First-principles data

Ge1 Mn7 in Fm-3m was studied in LDA (VWN), where its net moment equals 2.6 μB per atom.

Within HSE06, B2 Ba1 Na2 O6 Sr1 in Cm is found to have a mean electron mass of 0.51 electron masses.